LuScS2Br2 (space group Pmm2) by MACE-MPA-0+D3(BJ) (machine-learned potential) → Hill shear modulus 20.08 GPa, Hill Young's modulus E_H 47.71 GPa, Voigt-Reuss-Hill Poisson ratio ν_VRH 0.188
TiCoGe (space group Pnma) by PET-OMat-S (machine-learned potential) → Hill shear modulus 73.28 GPa, Hill Young's modulus E_H 190.0 GPa, Voigt-Reuss-Hill Poisson ratio ν_VRH 0.296, aggregate compressional wave velocity V_P 5.950 km s⁻¹, transverse sound velocity v_t of the polycrystalline aggregate 3.200 km s⁻¹, Debye temperature from elastic wave velocities 442.6 K
B4Te3SeS4 (space group P1) by PET-MAD-S 1.6+D3(BJ) (machine-learned potential) → Hill shear modulus 7.72 GPa, Hill Young's modulus E_H 19.25 GPa, highest zone-center phonon frequency of the computed cell 919.0 cm^-1, Voigt-Reuss-Hill Poisson ratio ν_VRH 0.247
Na2ScSbS4 (space group P2/m) by SG4 → Hill shear modulus 31.92 GPa, Hill Young's modulus E_H 79.16 GPa, highest zone-center phonon frequency of the computed cell 300.3 cm^-1, Voigt-Reuss-Hill Poisson ratio ν_VRH 0.240, aggregate compressional wave velocity V_P 5.258 km s⁻¹, transverse sound velocity v_t of the polycrystalline aggregate 3.075 km s⁻¹
Ta3WAl12 intermetallic (space group Immm) by PET-OMAD-S (machine-learned potential) → Hill shear modulus 80.30 GPa, Hill Young's modulus E_H 200.5 GPa, highest zone-center phonon frequency of the computed cell 394.8 cm^-1, mixing energy relative to TaAl3 and WAl3 in the I4/mmm structure -3.002 meV atom⁻¹, Voigt-Reuss-Hill Poisson ratio ν_VRH 0.249, aggregate compressional wave velocity V_P 5.813 km s⁻¹
CaRu2C2 (space group I4/mmm) by PET-OMat-S (machine-learned potential) → Hill shear modulus 52.66 GPa, Hill Young's modulus E_H 135.7 GPa, elastic tensor component C11 252.0 GPa, elastic tensor component C12 112.8 GPa, elastic tensor component C13 35.59 GPa, elastic tensor component C33 151.7 GPa
TaFeGe (space group P-62m) by SevenNet-0 (machine-learned potential) → Hill shear modulus 41.17 GPa, Hill Young's modulus E_H 115.3 GPa, elastic tensor component C11 232.0 GPa, elastic tensor component C12 170.8 GPa, elastic tensor component C13 174.7 GPa, elastic tensor component C33 223.4 GPa
Mn6Ge2P (space group P-62m) by MACE-MPA-0 (machine-learned potential) → Hill shear modulus 67.03 GPa, Hill Young's modulus E_H 170.3 GPa, elastic tensor component C11 224.1 GPa, elastic tensor component C12 80.06 GPa, elastic tensor component C13 100.5 GPa, elastic tensor component C33 133.2 GPa
Ru3CuNiAl5 (space group Pm) by PET-OMat-S (machine-learned potential) → Hill shear modulus 96.25 GPa, Hill Young's modulus E_H 242.7 GPa, highest zone-center phonon frequency of the computed cell 415.9 cm^-1, mixing energy relative to Ru3Ni2Al5 and Ru3Cu2Al5 in the P2/m structure -2.557 meV atom⁻¹, Voigt-Reuss-Hill Poisson ratio ν_VRH 0.261, aggregate compressional wave velocity V_P 6.495 km s⁻¹
Co7Pt (space group Fm-3m) by MEAM (force field) → Hill shear modulus 86.17 GPa, Hill Young's modulus E_H 228.0 GPa, elastic tensor component C11 305.7 GPa, elastic tensor component C12 168.5 GPa, elastic tensor component C44 100.4 GPa, highest zone-center phonon frequency of the computed cell 252.8 cm^-1
Cs4SeSO6 (space group P3m1) by SevenNet-l3i5 (machine-learned potential) → Hill shear modulus 4.57 GPa, Hill Young's modulus E_H 12.65 GPa, highest zone-center phonon frequency of the computed cell 850.5 cm^-1, mixing energy relative to Cs2SO3 and Cs2SeO3 in the P-3m1 structure 5.185 meV atom⁻¹, Voigt-Reuss-Hill Poisson ratio ν_VRH 0.383, aggregate compressional wave velocity V_P 2.441 km s⁻¹
BaSbAsP (space group C2) by MACE-MPA-0 (machine-learned potential) → Hill shear modulus 14.95 GPa, Hill Young's modulus E_H 38.71 GPa, highest zone-center phonon frequency of the computed cell 259.5 cm^-1, mixing energy relative to BaSbAs2 and BaSbP2 in the C2/m structure 14.58 meV atom⁻¹, Voigt-Reuss-Hill Poisson ratio ν_VRH 0.294, aggregate compressional wave velocity V_P 3.174 km s⁻¹